{"formula": "Si dangling bond backed by two C and one N near the nitrided SiO₂/4H-SiC(112̄0) interface", "case": "0.6 Å into the 4H-SiC from interface 1, total charge 0, reaction: Si• + HCl → Si-Cl + H", "xc": "LC-ωPBE", "remark": "one path at one site in one model; not checked against measurements", "saddle-point energy relative to the neutral dangling bond and HCl at infinite separation [eV]": 0.99, "total-energy change from separated reactants to separated products [eV]": 0.06}